Task: estimate the HSE06 result for N-decorated O vacancy near the interface of amorphous HfO2 on amorphous In2O3 (0.0 Å deep in a-HfO2, measured from interface 1) (remark: one site in one model; shallow levels aren't counted; the defect moves or rebonds away from this site; includes a wider rearrangement of the stack; a more oxidized form may be more stable; its depth differs with its charge).
Answer: equilibrium charge state for EF = E_VBM of a-In2O3 5 e